DFT results

Within r2SCAN+rVV10, Al$_2$B$_4$N$_5$Sb [#8] (remark: doubtful: the cells may differ in a second way, such as a distortion that only some of them made, so their differences needn't come from the stated change) is found to have a ⟨d$_{NN}$⟩ (Sb site, 3-fold coordination) of 2.271 Å.
ordered Si$_{0.5}$Ge$_{2.5}$Sb$_4$ [#6] was studied in DFT (PBEsol), where its ⟨d$_{NN}$⟩ (Sb site, 3-fold coordination) equals 2.703 Å.